Computed values

At the transition-state theory on optB88-vdW//r2SCAN+rVV10 level, the reaction [C2H2N3]* + MoO2Cl2 → Cl* + [C2H2N3]MoO2Cl at a full inhibitor layer of 1,2,4-triazole (bound by triazole + OH* → C2H2N3* + H2O; 3.4 per nm²) on non-crystalline SiO2 with 4.1 surface OH groups per square nanometer (1.45 nm² cell, gas at 10 Pa) (remark: not checked against measurements; from a constrained structure, not a true saddle; one patch of a glass that a learned potential made; the slab has a lower form; with estimated vibrations) shows an Arrhenius activation energy of the reaction from the adsorbed state at 400 °C of 1.74 eV, a log10 k_fwd (k_fwd in s⁻¹, adsorbed reactant) at 400 °C of 0.2, a log10 of the reverse rate constant in s⁻¹ at 400 °C of 5.8 and a log10 of the reactive sticking probability at 400 °C of -9.9.